LAK on r2SCAN geometries gives an In atom (bonded to 6 O at 2.09 to 2.28 Å) in InGaZnO4 (amorphous, quench rate = 3 K/ps) (defect-free quenched configuration #7) (remark: such values missed their lab check, which had only other elements; a learned potential made the glass) a C_Q (e²qQ/h) of ¹¹⁵In of -168 MHz.

r2SCAN gives an In atom (bonded to 5 O at 2.07 to 2.34 Å) in amorphous indium gallium zinc oxide with an atomic ratio of In:Ga:Zn = 3:1:2 (defect-free quenched configuration #3) (remark: such values missed their lab check, which had only other elements; a learned potential made the glass) a C_Q (e²qQ/h) of ¹¹⁵In of -148 MHz and an asymmetry ηQ of the quadrupole coupling tensor of 0.45.

LAK on r2SCAN geometries predicts that an In atom (bonded to 5 O; 3.78 Å from the defect) at an O vacancy holding one H (charge -1; as H on metal; the missing O was bonded to 1 Ga and 2 Zn; nearest metals Zn at 1.6 Å, Ga at 1.6 Å, Zn at 2.2 Å, Zn at 2.6 Å and In at 3.3 Å) in amorphous indium gallium zinc oxide with an atomic ratio of In:Ga:Zn = 2:1:1 (remark: such values missed their lab check, which had only other elements; a learned potential made the glass; the structure isn't a minimum in HSE06; it may ionize in a larger cell; metals trap two of the electrons, and in HSE06 such forms are almost never as stable as charge +1) has a C_Q (e²qQ/h) of ¹¹⁵In of 234 MHz.